Simulation summary

1. ordered InSe0.5S0.5 in R3m, rhombohedral, nanosheet, 4-layer slab: r2SCAN+D3(BJ) calculated smallest valence-to-conduction band gap at the same k-point 1.296 eV
2. (11-20) PdAu surface in R-3m, rhombohedral, 7.2 Å thick film: GGA-PBE work function 4.90 eV
3. InAlO3 in C2/m: GGA-PBE B0 142 GPa
4. KSbS2 in C2/c, monoclinic: DFT-LDA volume 26.9 Å³/atom
5. CuAlHf2O6 in R3, rhombohedral: BLYP (remark: doubtful) reciprocal of the direction-averaged inverse hole effective mass 4.913 m_e
6. Sr2MgWO6 in Fm-3m: GGA-PBE Hill shear modulus 81.91 GPa, Hill-averaged Young's modulus 203.3 GPa, elastic tensor component C11 233.7 GPa, elastic tensor component C12 79.31 GPa, elastic tensor component C44 85.20 GPa
7. CaF2-type cobalt disilicide, As substituting for Si, site fraction 1/16: GGA-PBEsol ΔE_sub 0.80 eV
8. Al4Te2SeS in Pm, monoclinic, As substituting for S, site fraction 1/4: GGA-PBE lattice constant a 6.229 angstrom, unit cell dimension b 3.995 angstrom, c-axis length 9.479 angstrom, average distance from the dopant site to its 3 nearest neighbors 2.460 angstrom, relative change in volume per atom 1.190 %
9. NbNO in I41md, tetragonal: GGA-PBE formation energy per atom -1.71 eV per atom
10. (11-20) CdZnPF surface in P-6m2, hexagonal, 8.1 Å thick film: GGA-PBEsol calculated smallest valence-to-conduction band gap at the same k-point 1.112 eV
11. NiAl4 in I4/m: GGA-PBE calculated band-gap energy 0.00 eV
12. (001) Ti2Pd3 surface in Cmcm, orthorhombic, 6.9 Å thick film: rev-vdW-DF2 (remark: doubtful: it includes the strain energy of another functional's geometry) surface energy σ 1.83 J/m²
13. Zn2SSe in P-4m2, Al substituting for Zn, under +0.5% of biaxial strain in the (001) plane, 25% Al: GGA-PBE lattice constant a 3.974 angstrom, c-axis length 5.712 angstrom, average distance from the dopant site to its 4 nearest neighbors 2.391 angstrom, relative change in volume per atom 2.799 %
14. (100) KAgTe surface in P4/nmm, tetragonal, 11.8 Å thick film: PBE+D3(BJ) E_vac − E_VBM 3.27 eV
15. (001) B20 osmium monosilicide surface, 7.1 Å thick film: GGA-PBEsol work function 4.93 eV
16. tantalum diselenide, neutral Se vacancy in a sheet, supercell size: 36 atoms, chemical potential limit: Ta-rich: MACE-MPA-0 (machine-learned potential) defect formation energy 1.06 eV